post-reaction adduct of the gas-phase exchange reaction MoCl$_5$ + Al(N(CH$_3$)$_2$)3 → Mo(N(CH$_3$)$_2$)Cl$_4$ + Al(N(CH$_3$)$_2$)2Cl, multiplicity: doublet
functional: ωB97X-D3(BJ)
Mo–Cl distance (bond broken in the reaction): 4.53 angstrom
Mayer bond order for the molybdenum–chlorine bond that undergoes cleavage in the reaction: 0.00
Al–N distance (bond broken in the reaction): 1.93 angstrom
Mayer bond order for the aluminum–nitrogen bond that undergoes cleavage in the reaction: 0.61
Mo-N bond distance (bond that forms during the reaction): 2.19 angstrom
MBO(Mo–N) for the bond formed during the reaction: 0.62

insertion MoOCl$_4$(g) + SiHCl(g) → MoO(SiHCl$_2$)Cl$_3$(g)
functional: ωB97X-D3(BJ)
internuclear distance R(Mo-Cl) of the ruptured bond in the reaction product: 3.87 angstrom
Mo–Cl Mayer bond order in the product (broken bond): 0.03
length of the newly formed Mo–Si bond in the product: 2.55 angstrom
BO_Mayer(Mo–Si) of the new bond in the product: 0.83
length of the newly formed Si–Cl bond in the product: 2.04 angstrom
BO_Mayer(Si–Cl) of the new bond in the product: 1.19

the transition state of the gas-phase protolysis MoH3Cl + H2 → MoH4 + HCl, triplet path
functional: ωB97X-D3(BJ)
d(Mo–Cl) of the breaking bond: 2.68 angstrom
Mayer bond order of the breaking Mo–Cl bond: 0.28
hydrogen–hydrogen separation in the breaking bond: 2.17 angstrom
Mayer bond-order index for the dissociating H-H bond: 0.02
length of the forming Mo–H bond: 1.70 angstrom
BO_Mayer(Mo–H) of the forming bond: 0.93